| compound | space group | method | result |
|---|---|---|---|
| orthorhombic In<sub>3</sub>As<sub>2</sub>P | Cmc2<sub>1</sub> | r2SCAN meta-GGA | mean distance from As to its 4 nearest neighbours 2.642 Å |
| monoclinic Ga<sub>8</sub>P<sub>4</sub>AsNSb<sub>2</sub> | Cm | r2SCAN meta-GGA | mean distance from As to its 4 nearest neighbours 2.486 Å; mean distance from N to its 4 nearest neighbours 2.114 Å |
| monoclinic In<sub>2</sub>AlPAs<sub>2</sub> | Pm | r2SCAN meta-GGA | mean distance from As to its 4 nearest neighbours 2.584 Å |
| monoclinic ordered AlP<sub>0.2</sub>Sb<sub>0.6</sub>As<sub>0.2</sub> | Cm | DFT (PBEsol) | mean distance from As to its 4 nearest neighbours 2.486 Å; mean distance from Sb to its 4 nearest neighbours 2.649 Å |